formula & case & functional & remark & bond dissociation energy at 0 K [eV] \\
\hline
gas-phase dissociation Pd(OH)(dmap) → Pd(dmap) + OH & dmap: 1-dimethylamino-2-propoxo & r²SCAN-D4//ωB97X-D3(BJ) & not checked against measurements & 3.09 \\
gas-phase dissociation ZrCpBr2 → ZrCpBr + Br & - & CCSD(T)//ωB97X-D3(BJ) & not checked against measurements & 4.48 \\
gas-phase dissociation Nb(iPr)F4 → Nb(iPr)F3 + F & - & B2GP-PLYP-D3(BJ)//ωB97X-D3(BJ) & not checked against measurements & 5.40 \\
gas-phase dissociation La(NMe2)2(OH) → La(NMe2)2 + OH & - & B2GP-PLYP-D3(BJ)//ωB97X-D3(BJ) & not checked against measurements & 5.14 \\
gas-phase dissociation SnMe2(CF3) → SnMe2 + CF3 & - & CCSD(T)//ωB97X-D3(BJ) & not checked against measurements & 1.71 \\
the gas-phase dissociation Se(NEt2)(OH) → Se(OH) + NEt2 & - & B2GP-PLYP-D3(BJ)//ωB97X-D3(BJ) & not checked against measurements & 2.24 \\
gas-phase dissociation TeCl(OSiMe3) → Te(OSiMe3) + Cl & - & B2GP-PLYP-D3(BJ)//ωB97X-D3(BJ) & not checked against measurements & 2.64 \\
gas-phase dissociation WF$_6$(thf) → WF$_5$(thf) + F & thf: tetrahydrofuran & PBE0-D3(BJ)//ωB97X-D3(BJ) & not checked against measurements & 3.70 \\
gas-phase dissociation YCp2Br → YCp2 + Br & - & PBE0-D3(BJ)//ωB97X-D3(BJ) & not checked against measurements & 4.87 \\
the gas-phase dissociation Hf(iPr)(NMe2)3 → Hf(iPr)(NMe2)2 + NMe2 & - & PBE0-D3(BJ)//ωB97X-D3(BJ) & not checked against measurements & 4.09 \\
gas-phase dissociation SiMe3(hfac) → SiMe2(hfac) + CH3 & hfac: hexafluoroacetylacetonato & B2GP-PLYP-D3(BJ)//ωB97X-D3(BJ) & not checked against measurements & 1.52 \\
gas-phase dissociation La(NMe2)3 → La(NMe2)2 + NMe2 & - & ωB97M-V//ωB97X-D3(BJ) & not checked against measurements & 3.46 \\